crystal & case & method & remark & D_0 [eV] \\
\hline
SnF4(CO) → SnF4 + CO (gas phase) & - & B2GP-PLYP-D3(BJ)//ωB97X-D3(BJ) & not checked against measurements & 0.26 \\
the gas-phase dissociation BCl(NEt2) → BCl + NEt2 & - & CCSD(T)//ωB97X-D3(BJ) & not checked against measurements & 3.55 \\
unimolecular decomposition of RhCl(NH2)(g) to Rh(NH2)(g) and Cl(g) & - & B2GP-PLYP-D3(BJ)//ωB97X-D3(BJ) & not checked against measurements; a ground state's spin is unsure & 3.43 \\
gas-phase dissociation SiI(NMe2) → Si(NMe2) + I & - & r2SCAN-D4//ωB97X-D3(BJ) & not checked against measurements & 2.99 \\
unimolecular decomposition of SO2Br(g) to SO2(g) and Br(g) & - & ωB97M-V//ωB97X-D3(BJ) & not checked against measurements & -0.10 \\
gas-phase dissociation InH2(hmds) → InH(hmds) + H & hmds: bis(trimethylsilyl)amido & r2SCAN-D4//ωB97X-D3(BJ) & not checked against measurements & 2.81 \\
unimolecular decomposition of VCl4(g) to VCl3(g) and Cl(g) & - & ωB97M-V//ωB97X-D3(BJ) & not checked against measurements; unsure, as CCSD(T) disagrees & 2.83 \\
SnH2(AsH3) → SnH2 + AsH3 (gas phase) & - & B2GP-PLYP-D3(BJ)//ωB97X-D3(BJ) & not checked against measurements & 0.58 \\
the gas-phase dissociation In(OH2) → In + H2O & - & ωB97M-V//ωB97X-D3(BJ) & not checked against measurements & 0.11 \\
reaction SBr(g) → S(g) + Br(g) & - & ωB97M-V//ωB97X-D3(BJ) & not checked against measurements & 2.50 \\
unimolecular decomposition of TaFCl3(g) to TaFCl2(g) and Cl(g) & - & CCSD(T)//ωB97X-D3(BJ) & not checked against measurements; a ground state's spin is unsure & 4.18 \\
unimolecular decomposition of GaCl2(NSi2H6)(g) to GaCl(NSi2H6)(g) and Cl(g) & - & ωB97M-V//ωB97X-D3(BJ) & not checked against measurements & 4.27 \\
gas-phase dissociation Me-amd → CH3NCCH3 + NMe & parent molecule: the neutral radical of the N,N'-dimethylacetamidinato ligand & CCSD(T)//ωB97X-D3(BJ) & not checked against measurements & 3.42 \\
unimolecular decomposition of SiF2I(g) to SiF2(g) and I(g) & - & PBE0-D3(BJ)//ωB97X-D3(BJ) & not checked against measurements & 1.39 \\
gas-phase dissociation PH2(OtBu) → PH(OtBu) + H & - & CCSD(T)//ωB97X-D3(BJ) & not checked against measurements & 3.24 \\
SiCl3(SH) → SiCl3 + SH (gas phase) & - & ωB97M-V//ωB97X-D3(BJ) & not checked against measurements & 3.86 \\